DFT results

When SrCu10O6 (C2, #5) is calculated with Boltzmann equation in r2SCAN+U, the relative coherence contribution to the lattice thermal conductivity at room temperature (r2SCAN+U) is 41 %, the r2SCAN+U Boltzmann-transport phonon thermal conductivity anisotropy factor (highest/lowest direction) at room temperature is 1.32, the smallest principal value of the lattice thermal conductivity tensor at room temperature from the Boltzmann transport equation with r²SCAN+U is 0.91 W/(m·K), the mean relative phonon linewidth at room temperature (r2SCAN+U) is 3.4 % and the orientation-averaged phonon thermal conductivity at room temperature from r²SCAN+U Boltzmann transport calculations is 1.04 W/(m·K).